Formula, Symmetry, Method, E_f [eV per atom]
Al4B4N5As3, P3m1, MACE-MPA-0 (machine-learned potential), -0.33